Calculated properties

## Mg4ZnSn (No. 123)
PET-OMAD-S (machine-learned potential) results
bulk modulus: 42 GPa